Calculated properties

We ran HSE06 + spin-orbit coupling on electron carriers in CuLaSe2 in P21/c, no. 14 and found that its absolute Seebeck coefficient S(T = 600 K) at doping level N = 1e+18 cm⁻³ is -498 μV/K, its absolute Seebeck coefficient S(T = 600 K) at doping level N = 1e+19 cm⁻³ is -305 μV/K, its absolute Seebeck coefficient S(T = 600 K) at doping level N = 1e+20 cm⁻³ is -145 μV/K and its absolute Seebeck coefficient S(T = 600 K) at doping level N = 1e+21 cm⁻³ is -72 μV/K.

We ran HSE06 + spin-orbit coupling on p-type transport in AlGaO3 in R32, no. 155 and found that its absolute Seebeck coefficient S(T = 600 K) at doping level N = 1e+18 cm⁻³ is 825 μV/K, its absolute Seebeck coefficient S(T = 600 K) at doping level N = 1e+19 cm⁻³ is 627 μV/K, its absolute Seebeck coefficient S(T = 600 K) at doping level N = 1e+20 cm⁻³ is 430 μV/K and its absolute Seebeck coefficient S(T = 600 K) at doping level N = 1e+21 cm⁻³ is 238 μV/K.

When electron carriers in alpha-SrSi2 is calculated with r2SCAN + spin-orbit coupling (remark: The undoped crystal's own electrons and holes change the coefficient by 10 μV/K or more up to 10²⁰ per cm³ at 300 K, up to 10²¹ at 600 K and up to 10²¹ at 900 K, and the second set's often at heavier doping and lower temperature too. Those values, of which some even have their sign reversed, hang on the overlap, and on giving electrons and holes the same relaxation time. r2SCAN can close a real gap. HSE06 gives these bands a gap of 0.05 eV), the absolute Seebeck coefficient S(T = 600 K) at doping level N = 1e+18 cm⁻³ is 62 μV/K, the absolute Seebeck coefficient S(T = 600 K) at doping level N = 1e+19 cm⁻³ is 60 μV/K, the absolute Seebeck coefficient S(T = 600 K) at doping level N = 1e+20 cm⁻³ is 39 μV/K and the absolute Seebeck coefficient S(T = 600 K) at doping level N = 1e+21 cm⁻³ is -69 μV/K.

When p-type transport in CaPF7 in P-1, no. 2 is calculated with HSE06 + spin-orbit coupling (remark: The holes are so heavy that they may hop rather than move in bands, which the calculation assumes), the absolute Seebeck coefficient S(T = 600 K) at doping level N = 1e+18 cm⁻³ is 860 μV/K, the absolute Seebeck coefficient S(T = 600 K) at doping level N = 1e+19 cm⁻³ is 661 μV/K, the absolute Seebeck coefficient S(T = 600 K) at doping level N = 1e+20 cm⁻³ is 462 μV/K and the absolute Seebeck coefficient S(T = 600 K) at doping level N = 1e+21 cm⁻³ is 260 μV/K.

When holes in CaSb2F12 in P-1 is calculated with HSE06 + spin-orbit coupling (remark: The holes are so heavy that they may hop rather than move in bands, which the calculation assumes), the absolute Seebeck coefficient S(T = 600 K) at doping level N = 1e+18 cm⁻³ is 922 μV/K, the absolute Seebeck coefficient S(T = 600 K) at doping level N = 1e+19 cm⁻³ is 723 μV/K, the absolute Seebeck coefficient S(T = 600 K) at doping level N = 1e+20 cm⁻³ is 525 μV/K and the absolute Seebeck coefficient S(T = 600 K) at doping level N = 1e+21 cm⁻³ is 327 μV/K.

When p-type transport in SnLaSbO6 in P312, no. 149 is calculated with r2SCAN + spin-orbit coupling, the absolute Seebeck coefficient S(T = 600 K) at doping level N = 1e+18 cm⁻³ is 838 μV/K, the absolute Seebeck coefficient S(T = 600 K) at doping level N = 1e+19 cm⁻³ is 640 μV/K, the absolute Seebeck coefficient S(T = 600 K) at doping level N = 1e+20 cm⁻³ is 442 μV/K and the absolute Seebeck coefficient S(T = 600 K) at doping level N = 1e+21 cm⁻³ is 242 μV/K.

We ran HSE06 + spin-orbit coupling on electrons in Cu2ZnSiSe3S in Cm and found that its absolute Seebeck coefficient S(T = 600 K) at doping level N = 1e+18 cm⁻³ is -365 μV/K, its absolute Seebeck coefficient S(T = 600 K) at doping level N = 1e+19 cm⁻³ is -181 μV/K and its absolute Seebeck coefficient S(T = 600 K) at doping level N = 1e+20 cm⁻³ is -90 μV/K.

We ran r2SCAN + spin-orbit coupling on p-type transport in D022 Ga3Ta (remark: The undoped crystal's own electrons and holes change the coefficient by 10 μV/K or more up to 10²¹ per cm³ at 300 K, up to 10²¹ at 600 K and up to 10²¹ at 900 K, and the second set's often at heavier doping and lower temperature too. Those values, of which some even have their sign reversed, hang on the overlap, and on giving electrons and holes the same relaxation time. HSE06 gives these bands no gap) and found that its absolute Seebeck coefficient S(T = 600 K) at doping level N = 1e+18 cm⁻³ is -24 μV/K, its absolute Seebeck coefficient S(T = 600 K) at doping level N = 1e+19 cm⁻³ is -24 μV/K, its absolute Seebeck coefficient S(T = 600 K) at doping level N = 1e+20 cm⁻³ is -20 μV/K and its absolute Seebeck coefficient S(T = 600 K) at doping level N = 1e+21 cm⁻³ is 20 μV/K.

We ran r2SCAN + spin-orbit coupling on p-type transport in Hf3Lu4O12 in P-1, no. 2 (remark: The holes are so heavy that they may hop rather than move in bands, which the calculation assumes) and found that its absolute Seebeck coefficient S(T = 600 K) at doping level N = 1e+18 cm⁻³ is 846 μV/K, its absolute Seebeck coefficient S(T = 600 K) at doping level N = 1e+19 cm⁻³ is 647 μV/K, its absolute Seebeck coefficient S(T = 600 K) at doping level N = 1e+20 cm⁻³ is 449 μV/K and its absolute Seebeck coefficient S(T = 600 K) at doping level N = 1e+21 cm⁻³ is 253 μV/K.

When p-type transport in Ba3Ge6O9N4 in P3, no. 143 is calculated with HSE06 + spin-orbit coupling (remark: The holes are so heavy that they may hop rather than move in bands, which the calculation assumes), the absolute Seebeck coefficient S(T = 600 K) at doping level N = 1e+18 cm⁻³ is 793 μV/K, the absolute Seebeck coefficient S(T = 600 K) at doping level N = 1e+19 cm⁻³ is 594 μV/K, the absolute Seebeck coefficient S(T = 600 K) at doping level N = 1e+20 cm⁻³ is 395 μV/K and the absolute Seebeck coefficient S(T = 600 K) at doping level N = 1e+21 cm⁻³ is 192 μV/K.

When electrons in C9H9Br2CuN2 in C2/m is calculated with r2SCAN + spin-orbit coupling (remark: The undoped crystal's own electrons and holes change the coefficient by 10 μV/K or more up to 10¹⁹ per cm³ at 300 K, up to 10²⁰ at 600 K and up to 10²¹ at 900 K, and the second set's often at heavier doping and lower temperature too. Those values hang on the gap, and on giving electrons and holes the same relaxation time. r2SCAN usually makes a gap too narrow. HSE06 gives these bands a gap of 1.19 eV), the absolute Seebeck coefficient S(T = 600 K) at doping level N = 1e+18 cm⁻³ is -160 μV/K, the absolute Seebeck coefficient S(T = 600 K) at doping level N = 1e+19 cm⁻³ is -170 μV/K, the absolute Seebeck coefficient S(T = 600 K) at doping level N = 1e+20 cm⁻³ is -228 μV/K and the absolute Seebeck coefficient S(T = 600 K) at doping level N = 1e+21 cm⁻³ is -133 μV/K.

We ran r2SCAN + spin-orbit coupling on holes in ZrCu2P2 in P-3m1 (remark: The undoped crystal's own electrons and holes change the coefficient by 10 μV/K or more up to 10²¹ per cm³ at 300 K, up to 10²¹ at 600 K and up to 10²¹ at 900 K, and the second set's often at heavier doping and lower temperature too. Those values, of which some even have their sign reversed, hang on the overlap, and on giving electrons and holes the same relaxation time. r2SCAN can close a real gap. HSE06 gives these bands no gap) and found that its absolute Seebeck coefficient S(T = 600 K) at doping level N = 1e+18 cm⁻³ is -3 μV/K, its absolute Seebeck coefficient S(T = 600 K) at doping level N = 1e+19 cm⁻³ is -3 μV/K, its absolute Seebeck coefficient S(T = 600 K) at doping level N = 1e+20 cm⁻³ is -2 μV/K and its absolute Seebeck coefficient S(T = 600 K) at doping level N = 1e+21 cm⁻³ is 6 μV/K.

We ran r2SCAN + spin-orbit coupling on holes in Ba2Zn2P2O in C2/m (remark: The undoped crystal's own electrons and holes change the coefficient by 10 μV/K or more up to 10¹⁸ per cm³ at 900 K, and the second set's often at heavier doping and lower temperature too. Those values hang on the gap, and on giving electrons and holes the same relaxation time. r2SCAN usually makes a gap too narrow. HSE06 gives these bands a gap of 1.61 eV) and found that its absolute Seebeck coefficient S(T = 600 K) at doping level N = 1e+18 cm⁻³ is 684 μV/K, its absolute Seebeck coefficient S(T = 600 K) at doping level N = 1e+19 cm⁻³ is 487 μV/K, its absolute Seebeck coefficient S(T = 600 K) at doping level N = 1e+20 cm⁻³ is 299 μV/K and its absolute Seebeck coefficient S(T = 600 K) at doping level N = 1e+21 cm⁻³ is 124 μV/K.

We ran HSE06 + spin-orbit coupling on electron carriers in UO3 in Pm-3m, no. 221 and found that its absolute Seebeck coefficient S(T = 600 K) at doping level N = 1e+18 cm⁻³ is -811 μV/K, its absolute Seebeck coefficient S(T = 600 K) at doping level N = 1e+19 cm⁻³ is -613 μV/K, its absolute Seebeck coefficient S(T = 600 K) at doping level N = 1e+20 cm⁻³ is -414 μV/K and its absolute Seebeck coefficient S(T = 600 K) at doping level N = 1e+21 cm⁻³ is -218 μV/K.

We ran HSE06 + spin-orbit coupling on electrons in YCuW2O8 in P-1 and found that its absolute Seebeck coefficient S(T = 600 K) at doping level N = 1e+18 cm⁻³ is -703 μV/K, its absolute Seebeck coefficient S(T = 600 K) at doping level N = 1e+19 cm⁻³ is -504 μV/K, its absolute Seebeck coefficient S(T = 600 K) at doping level N = 1e+20 cm⁻³ is -308 μV/K and its absolute Seebeck coefficient S(T = 600 K) at doping level N = 1e+21 cm⁻³ is -125 μV/K.

We ran HSE06 + spin-orbit coupling on electron carriers in InZn2AsO6 in C2/c, no. 15 and found that its absolute Seebeck coefficient S(T = 600 K) at doping level N = 1e+18 cm⁻³ is -411 μV/K, its absolute Seebeck coefficient S(T = 600 K) at doping level N = 1e+19 cm⁻³ is -220 μV/K and its absolute Seebeck coefficient S(T = 600 K) at doping level N = 1e+20 cm⁻³ is -74 μV/K.

When electron carriers in rhombohedral Al4C3 is calculated with r2SCAN + spin-orbit coupling, the absolute Seebeck coefficient S(T = 600 K) at doping level N = 1e+18 cm⁻³ is -623 μV/K, the absolute Seebeck coefficient S(T = 600 K) at doping level N = 1e+19 cm⁻³ is -425 μV/K, the absolute Seebeck coefficient S(T = 600 K) at doping level N = 1e+20 cm⁻³ is -236 μV/K and the absolute Seebeck coefficient S(T = 600 K) at doping level N = 1e+21 cm⁻³ is -69 μV/K.

When electrons in Sn2O3 in R-3 is calculated with HSE06 + spin-orbit coupling, the absolute Seebeck coefficient S(T = 600 K) at doping level N = 1e+18 cm⁻³ is -760 μV/K, the absolute Seebeck coefficient S(T = 600 K) at doping level N = 1e+19 cm⁻³ is -561 μV/K, the absolute Seebeck coefficient S(T = 600 K) at doping level N = 1e+20 cm⁻³ is -363 μV/K and the absolute Seebeck coefficient S(T = 600 K) at doping level N = 1e+21 cm⁻³ is -167 μV/K.

We ran r2SCAN + spin-orbit coupling on p-type transport in CdHgOSe in Pca21, no. 29 (remark: The undoped crystal's own electrons and holes change the coefficient by 10 μV/K or more up to 10²⁰ per cm³ at 300 K, up to 10²¹ at 600 K and up to 10²¹ at 900 K, and the second set's often at heavier doping and lower temperature too. Those values, of which some even have their sign reversed, hang on the overlap, and on giving electrons and holes the same relaxation time. r2SCAN can close a real gap. HSE06 gives these bands a gap of 0.16 eV) and found that its absolute Seebeck coefficient S(T = 600 K) at doping level N = 1e+18 cm⁻³ is -48 μV/K, its absolute Seebeck coefficient S(T = 600 K) at doping level N = 1e+19 cm⁻³ is -41 μV/K, its absolute Seebeck coefficient S(T = 600 K) at doping level N = 1e+20 cm⁻³ is 53 μV/K and its absolute Seebeck coefficient S(T = 600 K) at doping level N = 1e+21 cm⁻³ is 135 μV/K.

We ran r2SCAN + spin-orbit coupling on p-type transport in HgSbAs in R3m, no. 160 (remark: The undoped crystal's own electrons and holes change the coefficient by 10 μV/K or more up to 10²¹ per cm³ at 300 K, up to 10²¹ at 600 K and up to 10²¹ at 900 K, and the second set's often at heavier doping and lower temperature too. Those values, of which some even have their sign reversed, hang on the overlap, and on giving electrons and holes the same relaxation time. r2SCAN can close a real gap. HSE06 gives these bands no gap) and found that its absolute Seebeck coefficient S(T = 600 K) at doping level N = 1e+18 cm⁻³ is -36 μV/K, its absolute Seebeck coefficient S(T = 600 K) at doping level N = 1e+19 cm⁻³ is -35 μV/K, its absolute Seebeck coefficient S(T = 600 K) at doping level N = 1e+20 cm⁻³ is -34 μV/K and its absolute Seebeck coefficient S(T = 600 K) at doping level N = 1e+21 cm⁻³ is -4 μV/K.

When p-type transport in CrAg3O4F in P-43m, no. 215 is calculated with r2SCAN + spin-orbit coupling (remark: The undoped crystal's own electrons and holes change the coefficient by 10 μV/K or more up to 10¹⁸ per cm³ at 900 K, and the second set's often at heavier doping and lower temperature too. Those values hang on the gap, and on giving electrons and holes the same relaxation time. r2SCAN usually makes a gap too narrow. HSE06 gives these bands a gap of 2.45 eV), the absolute Seebeck coefficient S(T = 600 K) at doping level N = 1e+18 cm⁻³ is 730 μV/K, the absolute Seebeck coefficient S(T = 600 K) at doping level N = 1e+19 cm⁻³ is 532 μV/K, the absolute Seebeck coefficient S(T = 600 K) at doping level N = 1e+20 cm⁻³ is 335 μV/K and the absolute Seebeck coefficient S(T = 600 K) at doping level N = 1e+21 cm⁻³ is 151 μV/K.

When p-type transport in ZnBiO2F in P4mm, no. 99 is calculated with r2SCAN + spin-orbit coupling, the absolute Seebeck coefficient S(T = 600 K) at doping level N = 1e+18 cm⁻³ is 674 μV/K, the absolute Seebeck coefficient S(T = 600 K) at doping level N = 1e+19 cm⁻³ is 475 μV/K, the absolute Seebeck coefficient S(T = 600 K) at doping level N = 1e+20 cm⁻³ is 277 μV/K and the absolute Seebeck coefficient S(T = 600 K) at doping level N = 1e+21 cm⁻³ is 90 μV/K.

When electron carriers in C6H4Ag2N4 in P21/c, no. 14 is calculated with r2SCAN + spin-orbit coupling, the absolute Seebeck coefficient S(T = 600 K) at doping level N = 1e+18 cm⁻³ is -661 μV/K, the absolute Seebeck coefficient S(T = 600 K) at doping level N = 1e+19 cm⁻³ is -462 μV/K, the absolute Seebeck coefficient S(T = 600 K) at doping level N = 1e+20 cm⁻³ is -265 μV/K and the absolute Seebeck coefficient S(T = 600 K) at doping level N = 1e+21 cm⁻³ is -83 μV/K.

We ran HSE06 + spin-orbit coupling on p-type transport in CsMgAsO4·6H2O in F-43m, no. 216 (remark: The holes are so heavy that they may hop rather than move in bands, which the calculation assumes) and found that its absolute Seebeck coefficient S(T = 600 K) at doping level N = 1e+18 cm⁻³ is 823 μV/K, its absolute Seebeck coefficient S(T = 600 K) at doping level N = 1e+19 cm⁻³ is 625 μV/K, its absolute Seebeck coefficient S(T = 600 K) at doping level N = 1e+20 cm⁻³ is 426 μV/K and its absolute Seebeck coefficient S(T = 600 K) at doping level N = 1e+21 cm⁻³ is 226 μV/K.